Calculated properties

gas-phase ion-pair formation e⁻ + GeHMeCl2 → GeHMeCl⁺ + Cl⁻ + e⁻ by r²SCAN-D4//ωB97X-D3(BJ) (remark: not checked against measurements) => 0 K thermochemical limit for the reaction 8.06 eV